First-principles data

According to harmonic transition-state theory on rev-vdW-DF2, the elementary step CH3N(C)CH2CNCH2* + O* → CH3N(C)CH2CNCH* + OH* on Ni(111) (remark: this method missed its lab check on barriers) has a base-10 logarithm of the per-site forward rate constant in s⁻¹ at 200 °C and unit coverages of -0.3, a base-10 logarithm of the per-site forward rate constant in s⁻¹ at 300 °C and unit coverages of 2.1, a base-10 logarithm of the per-site forward rate constant in s⁻¹ at 400 °C and unit coverages of 3.8 and a log10 k_b (s⁻¹ per site, unit coverages) at 300 °C of 2.4.